DFT results

[MACE-MPA-0 (machine-learned potential)] PtIn₂ [I4/mcm], with the lattice vectors of RhIn₂: elastic stiffness coefficient c44 = 29.04 GPa, polycrystalline Poisson's ratio ν (Hill average) = 0.353, longitudinal sound speed in the polycrystalline material = 3.465 km s⁻¹, v_t (polycrystal) = 1.653 km s⁻¹, Debye temperature from elastic wave velocities = 201.6 K
[PET-OMat-S (machine-learned potential)] Nb4Mo3Ni2 [P-3m1]: elastic stiffness coefficient c44 = 43.09 GPa, polycrystalline Poisson's ratio ν (Hill average) = 0.380, longitudinal sound speed in the polycrystalline material = 5.338 km s⁻¹, v_t (polycrystal) = 2.350 km s⁻¹, Debye temperature from elastic wave velocities = 313.8 K